First-principles data

compound	space group	functional	remark	result
K4NiGe4	I-4	HSE06	-	computed smallest direct gap 0.43 eV
tetragonal Mn3O2F2	I41md	r2SCAN+U	-	computed bandgap energy 1.73 eV
orthorhombic KLi2Bi intermetallic	Pmmn	r2SCAN+rVV10	-	atomic volume 28.5 Å^3/atom
LiMn3C	Pm-3m	r2SCAN	-	bulk modulus B0 87 GPa
orthorhombic lithium magnesium indium selenide (LiMg2InSe4)	Pmn21	HSE06	-	computed smallest direct gap 3.11 eV
monoclinic lanthanum scandium aluminum oxide (La2ScAlO6)	C2/m	HSE06	-	computed bandgap energy 5.49 eV
triclinic W2NCl8	P-1	r2SCAN+U+rVV10	-	density 4.12 g/cc; energy relative to the most stable decomposition products 40 meV per atom
cubic Ta6GaSn intermetallic	Pm-3	PBE	-	computed bandgap energy 0.00 eV
orthorhombic rubidium peroxide	Immm	G0W0@r2SCAN, before the exciton	-	computed fundamental gap from G0W0 without electron–hole interaction 4.49 eV
Cs2HfF6	P-3m1	r2SCAN+rVV10	-	E_f -3.76 eV per atom
tetragonal rubidium potassium nickel fluoride (Rb2KNiF6)	I4/mmm	r2SCAN+U	the magnetic order is undecided	total magnetic moment per atom 0.10 μ_B/atom
rhombohedral sodium nickel iron fluoride (NaNiFeF6)	R3	PBE	-	atomic volume 13.1 Å^3/atom